{"formula": "amorphous gallium zinc oxide with an atomic Ga:Zn ratio of 1:1", "case": "O atom (bonded to 1 Ga and 2 Zn at 1.80 to 1.96 Å) (the lower in coupling of 2 such), defect-free, melt-quenched sample 7", "xc": "r2SCAN meta-GGA", "remark": "such values missed their lab check; a learned potential made the glass; the sign means little, as η is near 1", "¹⁷O C_Q [MHz]": 4.16, "EFG asymmetry parameter η": 0.93}
{"formula": "amorphous indium zinc oxide with an atomic In:Zn ratio of 5:1", "case": "O atom (bonded to 4 In; to 3 In without the defect; 3.66 Å from the defect) at interstitial H (charge -1; as a hydroxyl; nearest metals In at 2.4 Å, In at 2.7 Å, In at 2.8 Å, In at 2.8 Å and Zn at 3.2 Å)", "xc": "HSE06 on r2SCAN geometries", "remark": "such values missed their lab check; a learned potential made the glass; it may ionize in a larger cell; metals trap two of the electrons, and in HSE06 such forms are almost never as stable as charge +1; includes a lasting rearrangement of the glass", "¹⁷O C_Q [MHz]": -0.87}
{"formula": "a-InGaZnO (In:Ga:Zn = 3:1:1)", "case": "O atom (bonded to 3 In and 1 Zn; 3.38 Å from the defect) at interstitial H (charge -1; as H on metal; nearest metals Zn at 1.6 Å, In at 2.3 Å, In at 2.6 Å, Zn at 3.7 Å and Ga at 3.7 Å)", "xc": "LAK on r2SCAN geometries", "remark": "such values missed their lab check; a learned potential made the glass; usually not the lowest form at this charge; includes a lasting rearrangement of the glass", "¹⁷O C_Q [MHz]": -2.15}
{"formula": "amorphous indium gallium oxide with an atomic In:Ga ratio of 1:1", "case": "O atom (bonded to 1 In and 3 Ga; 2.87 Å from the defect) at an O vacancy with one H 2.4 Å away (charge -1; as H on metal; the missing O was bonded to 1 In and 2 Ga; the metals nearest to the vacant site are Ga at 1.3 Å, In at 1.9 Å, Ga at 2.2 Å, Ga at 3.6 Å and In at 3.6 Å)", "xc": "r2SCAN meta-GGA", "remark": "such values missed their lab check; a learned potential made the glass; metals trap two of the electrons, and in HSE06 such forms are almost never as stable as charge +1", "¹⁷O C_Q [MHz]": 4.00, "EFG asymmetry parameter η": 0.41}
{"formula": "a-InGaZnO (In:Ga:Zn = 10:1:1)", "case": "O atom (bonded to 4 In; 3.62 Å from the defect) at interstitial H (charge -1; as a hydroxyl; nearest metals Ga at 2.7 Å, Zn at 2.7 Å, In at 2.8 Å, In at 3.0 Å and In at 3.2 Å)", "xc": "HSE06 on r2SCAN geometries", "remark": "such values missed their lab check; a learned potential made the glass; it may ionize in a larger cell; metals trap two of the electrons, and in HSE06 such forms are almost never as stable as charge +1; includes a lasting rearrangement of the glass", "¹⁷O C_Q [MHz]": 2.53}
{"formula": "amorphous phase of InGaZnO₄ (3 K/ps quench)", "case": "O atom (bonded to 1 In, 1 Ga and 1 Zn; 3.53 Å from the defect) at interstitial H (charge -1; as a hydroxyl; nearest metals Ga at 2.4 Å, Zn at 2.4 Å, In at 2.5 Å, In at 2.8 Å and Ga at 3.3 Å)", "xc": "HSE06 on r2SCAN geometries", "remark": "such values missed their lab check; a learned potential made the glass; it may ionize in a larger cell; metals trap two of the electrons, and in HSE06 such forms are almost never as stable as charge +1; includes a lasting rearrangement of the glass", "¹⁷O C_Q [MHz]": 3.68}
{"formula": "a-InGaZnO (In:Ga:Zn = 5:1:3)", "case": "O atom (bonded to 2 In and 2 Zn; to 2 In and 1 Zn without the defect; 3.69 Å from the defect) at interstitial H (charge -1; as a hydroxyl; nearest metals Zn at 2.4 Å, Zn at 2.5 Å, In at 2.7 Å, In at 3.0 Å and Zn at 3.1 Å)", "xc": "r2SCAN meta-GGA", "remark": "such values missed their lab check; a learned potential made the glass; it may ionize in a larger cell; metals trap two of the electrons, and in HSE06 such forms are almost never as stable as charge +1", "¹⁷O C_Q [MHz]": 1.64, "EFG asymmetry parameter η": 0.71}
{"formula": "amorphous indium zinc oxide with an atomic In:Zn ratio of 1:3", "case": "O atom (bonded to 1 In and 3 Zn at 1.91 to 2.13 Å), defect-free, melt-quenched sample 6", "xc": "r2SCAN meta-GGA", "remark": "such values missed their lab check; a learned potential made the glass", "¹⁷O C_Q [MHz]": 1.73, "EFG asymmetry parameter η": 0.49}
{"formula": "a-InGaZnO (In:Ga:Zn = 2:3:1)", "case": "O atom (bonded to 3 Ga at 1.85 to 1.92 Å), defect-free, melt-quenched sample 7", "xc": "r2SCAN meta-GGA", "remark": "such values missed their lab check; a learned potential made the glass", "¹⁷O C_Q [MHz]": 6.22, "EFG asymmetry parameter η": 0.09}
{"formula": "amorphous indium zinc oxide with an atomic In:Zn ratio of 1:5", "case": "O atom (bonded to 2 In and 2 Zn; 3.97 Å from the defect) at interstitial H (charge +1; as a hydroxyl; nearest metals Zn at 2.3 Å, Zn at 2.4 Å, Zn at 2.8 Å, Zn at 2.8 Å and Zn at 2.8 Å)", "xc": "r2SCAN meta-GGA", "remark": "such values missed their lab check; a learned potential made the glass", "¹⁷O C_Q [MHz]": -2.31, "EFG asymmetry parameter η": 0.47}
{"formula": "amorphous indium gallium oxide with an atomic In:Ga ratio of 2:1", "case": "O atom (bonded to 3 In and 1 Ga; 3.05 Å from the defect) at an O vacancy (charge 0; the missing O was bonded to 2 In and 2 Ga; nearest metals Ga at 1.6 Å, In at 2.1 Å, Ga at 2.2 Å, In at 2.4 Å and Ga at 3.4 Å)", "xc": "LAK on r2SCAN geometries", "remark": "such values missed their lab check; a learned potential made the glass; the structure isn't a minimum in HSE06; the sign means little, as η is near 1", "¹⁷O C_Q [MHz]": -2.72}
{"formula": "a-InGaZnO (In:Ga:Zn = 1:4:1)", "case": "O atom (bonded to 3 Ga; 3.78 Å from the defect) at an O vacancy holding one H (charge -1; as H on metal; the missing O was bonded to 2 Ga; nearest metals Ga at 1.9 Å, Ga at 2.3 Å, Zn at 2.6 Å, Ga at 2.9 Å and Zn at 3.0 Å)", "xc": "HSE06 on r2SCAN geometries", "remark": "such values missed their lab check; a learned potential made the glass; metals trap two of the electrons, and in HSE06 such forms are almost never as stable as charge +1; the sign means little, as η is near 1", "¹⁷O C_Q [MHz]": 5.46}